DFT results

Crystal & Space group & Case & Method & Remark & Result \\
\hline
Nb$_4$N$_3$ & #139 & Ni$_{\mathrm{i}}$ & r²SCAN & - & Bader charge of Ni -1.21 e; magnetic moment of Ni 0 μB; relaxation volume 10.2 Å³; shortest Ni-Nb distance 2.27 Å \\
hydroxylated bixbyite In2O3(111), with 3.4 bridging OH per nm² & - & surface O atom (bonded to H and In, and to In of the adsorbate; accepting an H bond from O, donating an H bond to O; 0.9 Å above the adsorbate-free surface's top heavy atom) beside the adsorbed product of the step O-InMe2* + O3 → O-InMe(CH2-OOOH)* (earlier: InMe3 binds at O-H and loses Me as CH4), coverage 0.56 per nm² & r2SCAN+rVV10 & the product may have lower forms & bond length O-H 0.97 Å; bond length O-In 2.28 Å; bond length O-In (to the adsorbate) 2.16 Å; hydrogen-bond length from H to its acceptor (donated to O) 1.96 Å; hydrogen-bond length from H to its acceptor (accepted from O) 1.51 Å \\
a-Si$_3$N$_4$ (4.3 F nm⁻², 4.3 NH nm⁻²) & - & etch step (*N)3SiF + CF4(g) → (*N)2SiF2 + *N(CF3) (CF4 breaking the Si-N back bond), at the Si atom initially bonded to one F (1.58 Å) and three N (1.73, 1.77, 1.80 Å), 1.73 Å bond cleaved, 1.16 nm² surface cell & r2SCAN+rVV10 & a structure isn't fully relaxed; one patch of a glass that a learned potential made; one site of one small amorphous model; the surface is metastable, as it has a lower form & zero-point correction to the activation barrier (from the adsorbed state) -0.05 eV; zero-point correction to the transition-state energy (relative to the separated reactants) -0.04 eV \\
amorphous Ga-Zn oxide (Ga:Zn = 2:1) & - & O atom (of a hydroxyl; neighbours Ga at 1.85 Å (which has 4 O), Ga at 1.87 Å (4 O); H at 1.053 Å; 1.05 Å from the defect) at interstitial H (charge +1; as a hydroxyl; nearest metals Ga at 2.2 Å, Ga at 2.4 Å, Ga at 2.6 Å, Ga at 3.1 Å and Zn at 3.3 Å), 1 eV broadening, energy scale calibrated to ZnO's measured peak & LAK with a full core hole on r2SCAN geometries & not checked against measurements; a learned potential made the glass & peak cross-section of the O K-edge absorption (1st of 2 peaks) 0.91 Mb; peak cross-section of the O K-edge absorption (2nd of 2 peaks) 1.56 Mb \\
reaction Al(dmap)(CH3)2* → Al(CH3)2* + dmap* on Al/Cu-terminated θ-CuAl2(101) & - & dmap: 1-dimethylamino-2-propoxide & harmonic transition-state theory on r2SCAN+rVV10//rev-vdW-DF2 & the same calculation in rev-vdW-DF2 missed its lab check on barriers; DFT didn't follow the whole path & log10 of the forward rate constant in s⁻¹ (200 °C) 2.9; log10 of the forward rate constant in s⁻¹ (300 °C) 4.6; log10 of the forward rate constant in s⁻¹ (400 °C) 5.8; log10 of the backward rate constant in s⁻¹ (300 °C, per site at unit coverages) 5.4; log10 of the reaction probability per collision from the gas (300 °C) -0.1 \\
w-Al$_{0.67}$Sc$_{0.33}$N(0001) capacitor (Mo(110) electrodes, shorted, V = 0) & - & 8 cation planes thick, ordered alloy with zigzag chains of the rarer cation, bcc Mo strained to fit the film, abrupt single-domain model, with Sc in place of all the outermost cations at its top interface, polarized away from the top interface & RPBE on r2SCAN+rVV10 geometries & not checked against measurements; carriers spilled into the film in r2SCAN+rVV10, so barriers and fields reflect a pinned band edge, not the interface & out-of-plane electric field in the film (negative if it opposes the polarization) 10.6 MV/cm \\
bare monoclinic HfO2(-111) & - & one impact of a neutral 25 eV C atom, incident along the normal, aimed at a point 0.1 Å from the highest Hf atom, on a line that passes 1.69 Å from O at the top and 0.10 Å from Hf 0.9 Å below the top, slab at 0 K & r2SCAN+rVV10 on r2SCAN geometries & not checked against measurements; one trajectory, not a mean; too near zero to tell its sign & lasting energy change (of the relaxed slab and whatever left it, at rest, over the untouched slab and the free projectile) 0.14 eV \\
C & #227 & Fe$_{\mathrm{i}}$, +2 charge state, excluding phonon scattering by free carriers & PBEsol (partly with r2SCAN force constants) + T-matrix and Boltzmann transport & the same calculation in r2SCAN missed its lab check on dopants that give free carriers; from a small supercell, whose images affect the defect strongly & lattice thermal conductivity at 300 K (1e17 defects/cm³) 2280 W/(m K); lattice thermal conductivity at 300 K (1e18 defects/cm³) 2030 W/(m K); lattice thermal conductivity at 300 K (1e19 defects/cm³) 1150 W/(m K); lattice thermal conductivity at 300 K (1e20 defects/cm³) 353 W/(m K) \\